Computed values

- Sn3Si3N8 (Pm), neutral Xe interstitial, 28-atom cell, from the pure elements: PET-OMat-S (machine-learned potential) formation energy E_f 3.90 eV
- ordered In0.5Ga0.5P (P3m1), (11-20) surface, 8.1 Å thick film: DFT-PBE E_vac − E_CBM 3.76 eV